[r²SCAN] NaErP4O12 in P21/c: occupation n_5d per Er atom = 1.1, mean energy of the filled erbium 5d states measured from the valence band edge = -3.57 eV, occupation n_3p per P atom = 1.1, mean energy of the filled phosphorus 3p states measured from the valence band edge = -5.59 eV, occupation n_2p per O atom = 5.0, mean energy of the filled oxygen 2p states measured from the valence band edge = -2.73 eV
[r²SCAN] TiMo2Cr2 intermetallic in Cmcm, No. 63: N_3d(E_F) of Ti in states/(eV·Ti atom) = 0.81, N_4d(E_F) of Mo in states/(eV·Mo atom) = 0.36, N_3d(E_F) of Cr in states/(eV·Cr atom) = 0.71
[r²SCAN] LaIrAs2 (lanthanum iridium arsenide) in R-3m, No. 166: V_zz at the La nucleus = 5.71 ×10²¹ V/m², quadrupole asymmetry parameter for lanthanum = 0.00, magnitude of the La quadrupole coupling constant = 28.4 MHz, highest NQR transition frequency for La = 6.09 MHz, V_zz at the As nucleus = -1.87 ×10²¹ V/m², quadrupole asymmetry parameter for arsenic = 0.00
[r²SCAN] TaPt5Zn4 intermetallic in P4/mmm, No. 123: compression modulus = 206 GPa